Computed values

Task: estimate the HSE06 result for a zirconium monovacancy (V_Zr) in m-zirconium oxide (charge -1, spin 1/2, about C1 symmetry, nucleus: Zr with 7 O at 1.92 to 2.75 Å, 2.75 Å from the atom with the most spin) (remark: the state is in doubt).
Answer: quadrupolar coupling constant of ⁹¹Zr -65.6 MHz, EFG asymmetry (Vxx − Vyy)/Vzz 0.79, Voronoi spin population of the atom -0.004 electrons, atomic s spin population ρs (PAW sphere) -0.001 electrons and d-orbital spin population in the atom's PAW sphere -0.002 electrons

Q: What does HSE06 give for the hydrogen–oxygen complex (H_i–O_i) in monoclinic hafnium zirconate [Pc] (polar orthorhombic phase, Hf and Zr in alternate (001) planes, charge 0, spin 1/2, about C1 symmetry, nucleus: Zr with 7 O at 2.10 to 2.24 Å, 3.6 Å from the atom with the most spin) (remark: this charge is never the stable one)?
A: The quadrupolar coupling constant of ⁹¹Zr is -15.8 MHz, the EFG asymmetry (Vxx − Vyy)/Vzz is 0.66, the Voronoi spin population of the atom is 0.003 electrons, the atomic s spin population ρs (PAW sphere) is -0.001 electrons and the d-orbital spin population in the atom's PAW sphere is 0.001 electrons.